{"compound": "cubic Cs4BiB3N6", "space_group": "Im-3m, No. 229", "method": "r²SCAN", "volumetric mass density [g cm⁻³]": 5.06, "energy relative to the most stable decomposition products [meV/atom]": 815, "atomization energy per atom [eV per atom]": 3.72, "N(EF) [per eV per atom]": 0.52}